Simulation summary

| crystal | case | functional | remark | stable charge state at the VBM of GaN [e] | favored charge state under n-type-limit conditions, EF = EC of GaN [e] |
|---|---|---|---|---|---|
| interstitial H near the interface of pseudomorphic Al0.5Ga0.5N on GaN(0001) | 2.7 Å into the GaN from interface 1, the Ga face, (0001), of GaN against Al0.5Ga0.5N, bonded to 1 N at charge +1, bonded to 3 Ga at charge -1 | r2SCAN meta-GGA | one site in one model; shallow levels aren't counted; its depth differs with its charge | 1 | -1 |
| an O vacancy with added NH near the interface of Al2O3 on GaN(0001) | 0.8 Å into the amorphous Al2O3 from interface 1, the Ga face, (0001), of GaN against Al2O3 | HISS | one site in one model; shallow levels aren't counted | 1 | 0.00 |
| Fe on Ga's site with added H near the interface of SiO2 on the polar faces of GaN | 3.2 Å deep in GaN, interface 1, Ga-face (0001) GaN/SiO2 | HSE06 hybrid DFT | one site in one model; shallow levels aren't counted; its depth differs with its charge | 1 | 0.00 |